- pyridine* on clean Cu(111), undissociated, 1.14 molecules/nm²: vdW-DF2 shortest bond from adsorbate N to surface Cu 2.20 Å